DFT results

When a nearest-neighbor F_O–N_O pair in α-Al2O3 (charge -1, spin 1/2, about C1 symmetry, nucleus: O with 4 Al at 1.83 to 1.95 Å, 1.88 Å from the atom with the most spin) is calculated with PBEsol on HSE06 geometries (remark: this charge is never the stable one), the isotropic ¹⁷O hyperfine coupling a is -94.9 MHz, the axial ¹⁷O hyperfine coupling b (A∥ = a + 2b) is -4.22 MHz, the quadrupole coupling eQVzz/h of ¹⁷O is 2.26 MHz and the net spin on the atom (in its Voronoi cell) is 0.046 electrons.